compound & space group & method & permittivity at 633 nm (ε1) & permittivity at 633 nm (ε2) \\
\hline
orthorhombic Ni₃GeS & Pmc2₁, orthorhombic & r2SCAN & -0.83 & 19 \\